DFT-PBEsol gives the band of the umbrella of CH3 bonded to C (mixed with the wag of CH2 bonded to C and N; 3 modes per cell) at the reacting site after the step O-SiMe3* + SiH2(NEt2)2 → O-SiH2(NEt2)* + SiMe3(NEt2) (earlier: SiMe3(NMe2) binds at O-H and loses NMe2 as HNMe2) on α-cristobalite SiO₂(101) with a single-silanol density of 4.9 nm⁻² (1.6 nm² cell) (remark: such values missed their lab check in r2SCAN+rVV10; the product may have lower forms) an intensity-weighted harmonic frequency ΣI_iω_i/ΣI_i of 1349 cm-1.